AgCuZn4 (C2/m) was studied in r2SCAN, where its mean distance from the Ag site to its 12 nearest neighbours equals 2.752 Å. Within r2SCAN, Ni₃Co₄Ag (C2/m, monoclinic) is found to have a mean distance from the Ag site to its 12 nearest neighbours of 2.591 Å. Ag₆Pd₂Cr (C2/m, monoclinic) was studied in PBEsol, where its mean distance from the Ag site to its 12 nearest neighbours equals 2.827 Å.